First-principles data

| Formula | Space group | System | Method | Volume [Å³ per atom] |
|---|---|---|---|---|
| trigonal InAl2N3 | P-3m1, trigonal | uniaxial strain ∥ [11-20]: +0.8% | GGA-PBEsol | 9.7 |